First-principles data

According to HSEsol+SOC, hexagonal BaBrHO (P6₃mc) (on the lattice of SrHOBr) (remark: without LO-TO splitting) has a highest zone-center phonon of 3792 cm⁻¹.
At the SevenNet-l3i5 (machine-learned potential) level, rhombohedral AlB₃GaN₅ (R3m) (+1.5% biaxial strain in the (0001) plane) shows an energy relative to the unstrained cell of 6.602 meV/atom and a mean in-plane stress, positive in tension of 8.588 GPa.
At the r2SCAN level, NbRuIr (P63/mmc) shows a formation energy of -0.39 eV per atom.
According to HSE12, Sc6Sn2O (Fm-3m) has a theoretical band gap of 0.00 eV.
According to r²SCAN+rVV10, monoclinic Br₂CdI₄Sn₂ (C2/m) has a formation energy of -0.92 eV per atom.
According to HSE06, AuCu5 (P-62m) (remark: doubtful: it includes the strain energy of another functional's geometry) has a formation energy of -0.02 eV per atom.
According to HSE06, hexagonal CaLiP (P6̄2m) has a theoretical smallest direct gap of 2.194 eV and a hole mass (harmonic mean over directions) of 0.352 m_e.
According to LAK, tetragonal AuInPd₂ (P4/mmm) (remark: doubtful: it includes the strain energy of another functional's geometry) has a formation energy of -0.40 eV per atom.
At the SevenNet-0 (machine-learned potential) level, tetragonal In₂O₅SeSr₃ (P4/mmm) (remark: without LO-TO splitting) shows a highest zone-center phonon of 652 cm⁻¹.
According to PBEsol, orthorhombic MoNbTaW (Pmmm) has a bulk modulus of 248 GPa.
At the HSE06 level, orthorhombic BeHg₃S₂Se₂ (Fmm2) (-1% biaxial strain in the (001) plane) shows a volume of 23.8 Å³ per atom.
According to r2SCAN, tetragonal AsBaPt₂ (I4̄2d) (-1% uniaxial strain along [110]) has a lattice constant a of 5.223 Å, a lattice constant c of 16.18 Å, a density of 9.065 g/cm³, a mean distance to the nearest neighbour of 2.675 Å, a shortest distance from Ba to its first shell of neighbours of 3.472 Å and a longest distance from Ba to its first shell of neighbours of 3.725 Å.
At the r²SCAN+rVV10 level, tetragonal Au₂LaTiZn (I4̄m2) shows a density of states within about 0.2 eV of the Fermi level of 0.918 states/eV per atom.
At the PBEsol level, CaIn2SnO6 (R3) (+1.5% biaxial strain in the (10-10) plane) shows an energy relative to the unstrained cell of 3.947 meV/atom and a mean in-plane stress, positive in tension of 3.217 GPa.
At the r²SCAN+D3(BJ) level, orthorhombic Al₃AsGaSb₃ (Amm2) (at 4 GPa) shows a theoretical smallest direct gap of 0.339 eV.
According to SevenNet-0 (machine-learned potential), orthorhombic MoNi₂Pt (Pmm2) has a bulk modulus of 227 GPa.
At the r2SCAN level, rhombohedral CdMgO₂ (R3m) (at 2 GPa) (remark: doubtful) shows a static dielectric constant of 7.5.
At the r²SCAN-L level, tetragonal AgMg₂Pt (P4/mmm) shows a volume of 17.0 Å³ per atom.
At the r2SCAN level, orthorhombic Pb₆SSe₃Te₂ (Pmm2) shows a lattice constant a of 4.414 Å, a lattice constant b of 6.311 Å, a lattice constant c of 13.27 Å, a density of 7.939 g/cm³ and a mean distance to the nearest neighbour of 3.063 Å.
According to DD-RSH-CAM, wurtzite MgS (P63mc) (started as wurtzite) has a theoretical band gap of 5.37 eV.
At the HSE06 level, trigonal Lu₂O₂Te (P3̄m1) (-1% biaxial strain in the (10-10) plane) shows a theoretical band gap of 1.04 eV.
At the r²SCAN+D3(BJ) level, tetragonal MgMnSi (P4/nmm) (remark: not the ground state; without LO-TO splitting) shows a highest zone-center phonon of 369 cm⁻¹.
At the r2SCAN level, rhombohedral Pb₃S₅Sn₂ (R3̄m) (remark: without LO-TO splitting) shows a highest zone-center phonon of 238 cm⁻¹.
At the MACE-MPA-0 (machine-learned potential) level, monoclinic Ca₄FeMnN₄ (Cm) (remark: not the ground state) shows a transverse speed of sound in a polycrystal of 3.442 km/s and an elastic Debye temperature of 457.6 K.